Crystal  Space group  Case  Functional  Remark  Result
IrNiSi4  R-3m  Ge_Si defect (4-fold site), substituted fraction x = 1/16  PBEsol  -  DOS near E_F (about ±0.4 eV) 0.257 states/eV per atom
L12 ScAl3  -  -  r2SCAN+rVV10  -  DOS near E_F (about ±0.4 eV) 0.306 states/eV per atom
Ag3CuIn  Pnma  -  HSE06  -  DOS near E_F (about ±0.4 eV) 0.230 states/eV per atom
Y2Ge  P31m  v_Ge (q = 0) defect (site 1 of 2), calculated in a cell of 27 atoms  HISS  -  DOS near E_F (about ±0.4 eV) 0.867 states/eV per atom
CuMn2Sn2  P2/c  -  r2SCAN  -  DOS near E_F (about ±0.4 eV) 0.528 states/eV per atom; spin polarization P close to the Fermi level -30.38 %; max. atomic spin moment m_s 3.596 μ_B
CaAg4Bi  F-43m  -  PBEsol  -  DOS near E_F (about ±0.4 eV) 0.339 states/eV per atom
TiV4Cr  C2/m  -  PBEsol  -  DOS near E_F (about ±0.4 eV) 1.527 states/eV per atom
Ba2CuO3  Immm  P_O defect (next to 1 Cu), substituted fraction x = 1/15  HSE06  -  DOS near E_F (about ±0.4 eV) 0.104 states/eV per atom
ScZnIn  P63mc  neutral Zn interstitial, 36-atom cell  r2SCAN  -  DOS near E_F (about ±0.4 eV) 0.342 states/eV per atom
Ga2B5P6Sb  R3m  v_Ga (q = 0) defect (4-fold site), calculated in a cell of 42 atoms  PBEsol  -  DOS near E_F (about ±0.4 eV) 0.136 states/eV per atom
Ga8As3Sb5  Pm  -  PBEsol  -  DOS near E_F (about ±0.4 eV) 0.051 states/eV per atom
HfPtPd2  P4/mmm  -  r2SCAN+D3(BJ)-ATM  doubtful: the average over energy may be far from the value at the Fermi level itself, and can even change the other way  DOS near E_F (about ±0.4 eV) 0.301 states/eV per atom
C11b Cr2Al  I4/mmm  Nb_Al defect, substituted fraction x = 1/9  LAK  -  DOS near E_F (about ±0.4 eV) 0.657 states/eV per atom
Nb6PdGa  Pm-3  -  r2SCAN  -  DOS near E_F (about ±0.4 eV) 1.181 states/eV per atom
TaNbW4Mo2  P-4m2  Zr_W defect (site 1 of 3), 6.25% Zr substitution  v2-sregTM  -  DOS near E_F (about ±0.4 eV) 0.500 states/eV per atom
W2N  P63/mmc  S_N defect, substituted fraction x = 1/8  PBEsol  -  DOS near E_F (about ±0.4 eV) 0.567 states/eV per atom
SrPtPd2As  C2/m  La_Sr defect, substituted fraction x = 1/6  HISS  -  DOS near E_F (about ±0.4 eV) 0.340 states/eV per atom
BaAg4  Fmmm  -  PBEsol  -  DOS near E_F (about ±0.4 eV) 0.339 states/eV per atom
Ba2SrAu  P4/mmm  Cs_Ba defect, substituted fraction x = 1/16  HISS  -  DOS near E_F (about ±0.4 eV) 0.907 states/eV per atom
BaPtN  P42/mmc  Pb_Pt defect, substituted fraction x = 1/8  SCAN  -  DOS near E_F (about ±0.4 eV) 0.390 states/eV per atom
Mg2VO4  Fd-3m  Pt substituting for Mg, 1 in 8  HSE06  -  DOS near E_F (about ±0.4 eV) 0.003 states/eV per atom; total spin moment per cell 4 μ_B; max. atomic spin moment m_s 0.803 μ_B
B2 WMo  Pm-3m  Nb substituting for W, 12.5% Nb  PBEsol  -  DOS near E_F (about ±0.4 eV) 0.527 states/eV per atom
LaScAl2  P4/mmm  -  SCAN  -  DOS near E_F (about ±0.4 eV) 0.556 states/eV per atom
Ta2NbWC3  R3m  -  HISS  -  DOS near E_F (about ±0.4 eV) 0.278 states/eV per atom